Computed values

At the r2SCAN+rVV10 level, In$_2$Zn$_3$F$_8$ (space group C2/m, monoclinic) shows a formation energy of -2.33 eV/atom.
According to r²SCAN, Mg$_5$Sb$_4$O$_{15}$ (1$\bar{1}$2) (space group P1, triclinic) (remark: may be polar) has a surface energy of 1.58 J/m2.
At the r²SCAN level, Na$_2$La$_2$AgB$_3$O$_9$ (space group Amm2, orthorhombic) shows a volume of 12.7 Å³/atom.
According to r²SCAN, Rb$_4$Nb$_4$SbO$_{24}$B$_7$ (space group P1, triclinic) has a volume of 14.2 Å³/atom.
At the r2SCAN+rVV10 level, NiCuBi (space group Fm-3m) shows a formation energy of 0.07 eV/atom.
According to r²SCAN, InCdRh (space group Fddd, orthorhombic) has a shear modulus of 31 GPa and a Young's modulus of 84 GPa.
According to r2SCAN+U, at the ground state's structure, Gd2B4O9 (space group P-1) has an estimated depth of Ce³⁺'s 5d level below the conduction band of 0.58 eV.
At the r2SCAN+D4 level, the (001) face of (C$_{16}$H$_{17}$ONTe)(C$_{16}$H$_{17}$O$_2$N) (space group P1, triclinic) shows a surface energy of 0.14 J/m2.